Simulation summary

When monoclinic AgTiTeO6 in No. 15 is calculated with r²SCAN, the root-mean-square displacement of Ag along one axis at 298 K is 0.086 Å, the root-mean-square displacement of Ti along one axis at 298 K is 0.084 Å, the root-mean-square displacement of Te along one axis at 298 K is 0.071 Å and the root-mean-square displacement of O along one axis at 298 K is 0.089 Å.
We ran r²SCAN on cubic VFeRuAl in No. 216 (remark: without LO-TO splitting) and found that its maximum zone-center phonon frequency (no LO-TO splitting) is 367 1/cm.